Simulation summary

According to HSE, NbO (Pm-3m) (ε_[111] = -1%, uniaxial) has a D(E) averaged from about 0.2 eV below to about 0.2 eV above EF of 0.234 states/eV per atom, a strain energy per atom of 1.417 meV per atom and a uniaxial stress (tension positive) of -3.631 GPa.
According to HSE, tetragonal LiYO2 (remark: without LO-TO splitting) has a maximum zone-center phonon frequency (no LO-TO splitting) of 518 1/cm.
At the HSE level, ordered Zr0.25Hf0.75C (Pmmm) shows a D(E) averaged from about 0.2 eV below to about 0.2 eV above EF of 0.084 states/eV per atom.
According to PET-MAD-S 1.6 (machine-learned potential), GaAl4PAs4 (Imm2) (remark: without LO-TO splitting) has a maximum zone-center phonon frequency (no LO-TO splitting) of 424 1/cm.